r²SCAN run on titanium zirconium vanadium germanide Ti4ZrV3Ge4 in I-42m, no. 121 (remark: doubtful) finished: enthalpy of mixing ΔH_mix from the P4/nmm end members TiVGe and TiZrGe = 37.37 meV per atom